According to r2SCAN+rVV10 shifted to the HSE06 gap, InMnTe3Ti (space group P2_1/m) has a refractive index at long wavelengths of 3.98, an electronic permittivity of 15.8, a refractive index at 589 nm of 4.36, a birefringence at long wavelengths of 0.291, a birefringence at 589 nm of 0.497 and an onset of direct absorption at 1 per μm of 0.87 eV. According to r2SCAN shifted to the HSE06 gap, Br2CaH2O2Sn (space group P3m1) has a refractive index at long wavelengths of 2.04, an electronic permittivity of 4.14, a refractive index at 589 nm of 2.12, a birefringence at long wavelengths of 0.072, a birefringence at 589 nm of 0.082 and a Abbe number of 16. At the r2SCAN shifted to the HSE06 gap with spin–orbit coupling level, F2IRbTl2 (space group P2_1/m) shows a refractive index at long wavelengths of 2.06, an electronic permittivity of 4.25, a refractive index at 589 nm of 2.18, a birefringence at long wavelengths of 0.137, a birefringence at 589 nm of 0.189 and a Abbe number of 11. According to r2SCAN+rVV10 shifted to the HSE06 gap, Br7PuRb3 (space group Cm) has a refractive index at long wavelengths of 1.82, an electronic permittivity of 3.30, a refractive index at 589 nm of 1.96, a birefringence at long wavelengths of 0.055, a birefringence at 589 nm of 0.208 and an onset of direct absorption at 1 per μm of 1.78 eV. According to r2SCAN+rVV10 shifted to the HSE06 gap, C10H11ClO3 (space group Cc) has a refractive index at long wavelengths of 1.73, an electronic permittivity of 3.00, a refractive index at 589 nm of 1.77, a birefringence at long wavelengths of 0.214, a birefringence at 589 nm of 0.239 and a Abbe number of 28. At the r2SCAN+U shifted to the HSE06 gap level, BiNiO6Ta (space group P4_2nm) shows a refractive index at long wavelengths of 2.31, an electronic permittivity of 5.33, a refractive index at 589 nm of 2.46, a birefringence at long wavelengths of 0.171, a birefringence at 589 nm of 0.179 and an onset of direct absorption at 1 per μm of 2.75 eV. According to r2SCAN+U+rVV10 shifted to the HSE06 gap, CeCl6KV (space group P-31c) has a refractive index at long wavelengths of 1.64, an electronic permittivity of 2.68, a refractive index at 589 nm of 1.66, a birefringence at long wavelengths of 0.038, a birefringence at 589 nm of 0.043 and a Abbe number of 48. At the r2SCAN+rVV10 shifted to the HSE06 gap level, AsBaHgNa (space group F-43m) shows a refractive index at long wavelengths of 4.02, an electronic permittivity of 16.2, a refractive index at 589 nm of 4.17, an onset of direct absorption at 1 per μm of 1.39 eV, a computed onset above band gap of 0.28 eV and an onset of direct absorption at 10 per μm of 1.43 eV. At the r2SCAN+rVV10 shifted to the HSE06 gap level, AuF11Pd2 (space group Ibam) shows a refractive index at long wavelengths of 1.91, an electronic permittivity of 3.63, a refractive index at 589 nm of 2.09, a birefringence at long wavelengths of 0.265, a birefringence at 589 nm of 0.410 and an onset of direct absorption at 1 per μm of 2.50 eV. At the r2SCAN+rVV10 shifted to the HSE06 gap level, KSbSe2 (space group P-1) shows a refractive index at long wavelengths of 2.71, an electronic permittivity of 7.35, a refractive index at 589 nm of 3.24, a birefringence at long wavelengths of 0.555, a birefringence at 589 nm of 0.964 and an onset of direct absorption at 1 per μm of 2.17 eV. According to r2SCAN+U shifted to the HSE06 gap, melilite-type CoGe2O7Sr2 has a refractive index at long wavelengths of 1.74, an electronic permittivity of 3.04, a refractive index at 589 nm of 1.77, a birefringence at long wavelengths of 0.033, a birefringence at 589 nm of 0.032 and a Abbe number of 41. According to r2SCAN shifted to the HSE06 gap with spin–orbit coupling, Au2Cs2Hg (space group C2/c) has a refractive index at long wavelengths of 3.56, an electronic permittivity of 12.7, a refractive index at 589 nm of 2.54, a birefringence at long wavelengths of 0.627, a birefringence at 589 nm of 0.805 and an onset of direct absorption at 1 per μm of 0.60 eV.